compound	space group	theory	calculated bandgap energy [eV]
HfCrAl₆	P4/mmm	LDA	0.0